Computed values

DFT-r2SCAN run on CaBiF6 [R-3] finished: shear modulus = 10 GPa, Young's modulus = 20 GPa
DFT-PBEsol run on ScNi2Cu2Zn [Cmmm] finished: shear modulus = 63 GPa, Young's modulus = 165 GPa
DFT-r2SCAN run on paramontroseite vanadium dioxide finished: shear modulus = 60 GPa, Young's modulus = 146 GPa
r²SCAN+rVV10 run on Sr2RuC18H18Br2Cl4 [P-1] finished: shear modulus = 31 GPa, Young's modulus = 76 GPa
r²SCAN+U run on Ni4Nb2O9 [Pnna] finished: shear modulus = 78 GPa, Young's modulus = 206 GPa
DFT-r2SCAN run on Ca2Pb3O8 [C2/m] finished: shear modulus = 23 GPa, Young's modulus = 59 GPa
r²SCAN+rVV10 run on monazite-type calcium sulfate finished: shear modulus = 41 GPa, Young's modulus = 106 GPa; vs lab value: CaSO4 (anhydrite, Cmcm): shear modulus = 29.1 GPa (isotropic polycrystalline average), Young's modulus = 79 GPa
r²SCAN+rVV10 run on Ta2W3GeSi9 [I4mm] finished: shear modulus = 186 GPa, Young's modulus = 434 GPa
r²SCAN+rVV10 run on ScIr3B [Pm-3m] finished: shear modulus = 136 GPa, Young's modulus = 349 GPa
DFT-r2SCAN run on V3O4 [I4/mmm] finished: shear modulus = 104 GPa, Young's modulus = 265 GPa
DFT-r2SCAN run on MnS (manganese sulfide) [P63/mmc] finished: shear modulus = 41 GPa, Young's modulus = 105 GPa
DFT-PBEsol run on SrCaGe3 [Pnma] finished: shear modulus = 24 GPa, Young's modulus = 61 GPa
DFT-r2SCAN run on Ag3CdGa2 [P-62m] finished: shear modulus = 26 GPa, Young's modulus = 71 GPa
DFT-PBEsol run on HfTaSi2AsSe [P4mm] finished: shear modulus = 98 GPa, Young's modulus = 240 GPa
r²SCAN+rVV10 run on SrIn2As2 [P63/mmc] finished: shear modulus = 33 GPa, Young's modulus = 82 GPa
r²SCAN+rVV10 run on BeSe (beryllium selenide) [P63mc] finished: shear modulus = 57 GPa, Young's modulus = 138 GPa
DFT-PBEsol run on ZrSnO4 [Cmmm] finished: shear modulus = 91 GPa, Young's modulus = 237 GPa
r²SCAN+rVV10 run on CdAlSbSe [R3m] finished: shear modulus = 23 GPa, Young's modulus = 61 GPa
DFT-r2SCAN run on CaLu2O4 [Pnma] finished: shear modulus = 75 GPa, Young's modulus = 187 GPa
DFT-r2SCAN run on Mg3Ti2AlB12 [P6mm] finished: shear modulus = 148 GPa, Young's modulus = 351 GPa
r²SCAN+U run on LaCu3FeHfTi2O12 [P-1] finished: shear modulus = 113 GPa, Young's modulus = 287 GPa
r²SCAN+rVV10 run on Pt2SnS6 [P-3m1] finished: shear modulus = 29 GPa, Young's modulus = 72 GPa
r²SCAN+U run on MgV3O7 [Cm] finished: shear modulus = 39 GPa, Young's modulus = 103 GPa
DFT-r2SCAN run on NbMn [Pm-3m] finished: shear modulus = 106 GPa, Young's modulus = 277 GPa
DFT-r2SCAN run on melilite-type Na2LiBe2F7 finished: shear modulus = 17 GPa, Young's modulus = 44 GPa
DFT-r2SCAN run on Mn3Co3GeSiP [P-6] finished: shear modulus = 100 GPa, Young's modulus = 254 GPa
DFT-r2SCAN run on InAl4N5 [I-4m2] finished: shear modulus = 107 GPa, Young's modulus = 272 GPa
DFT-PBEsol run on PaAuSn [P63/mmc] finished: shear modulus = 41 GPa, Young's modulus = 109 GPa
DFT-r2SCAN run on cubic perovskite SrNbO3 [Pm-3m] finished: shear modulus = 90 GPa, Young's modulus = 234 GPa
DFT-PBEsol run on KAu2 [Fd-3m] finished: shear modulus = 25 GPa, Young's modulus = 67 GPa
DFT-r2SCAN run on Ti2Nb2C3N [R-3m] finished: shear modulus = 203 GPa, Young's modulus = 495 GPa
r²SCAN+U run on BaMoO3 [P4/mmm] finished: shear modulus = 97 GPa, Young's modulus = 244 GPa; vs lab value: BaMoO3 (cubic perovskite, Pm-3m): shear modulus = 94 GPa